Computed values

Within r²SCAN, trigonal AsMgO6V (P-31c, no. 163) (remark: has imaginary modes) is found to have a min. phonon freq. (imag. as negative) of -85 cm^-1, a phonon cutoff frequency of 763 cm^-1 and an ωLO,max at Γ of 763 cm^-1.
tetragonal Bi2SrZn (I4/mmm, no. 139) was studied in r2SCAN+rVV10 (remark: has imaginary modes), where its min. phonon freq. (imag. as negative) equals -25 cm^-1.
Within r2SCAN+U, monoclinic F11FeNaZr2 (C2/m, no. 12) (remark: has imaginary modes) is found to have a min. phonon freq. (imag. as negative) of -64 cm^-1, a phonon cutoff frequency of 670 cm^-1 and an ωLO,max at Γ of 670 cm^-1.
Within r²SCAN, cubic F6HfPd (Fm-3m, no. 225) (remark: has imaginary modes) is found to have a min. phonon freq. (imag. as negative) of -34 cm^-1 and a phonon cutoff frequency of 665 cm^-1.